Within HSE06 on r2SCAN geometries, an In atom (with a share of the trapped electrons; neighbours O at 2.19, 2.22, 2.25 and 2.42 Å; nearest metal In at 2.93 Å; 1.65 Å from the defect) at an O vacancy (charge 0; the missing O was bonded to 2 In and 1 Zn; nearest metals In at 1.6 Å, In at 1.7 Å, Zn at 2.2 Å, Ga at 3.2 Å and Zn at 3.3 Å) in amorphous InGaZnO4 of low density (5.24 g/cm³) (remark: such values missed their lab check, which had only other elements; a learned potential made the glass) is found to have a ¹¹⁵In C_Q of 330 MHz and a quadrupole asymmetry parameter η of 0.82.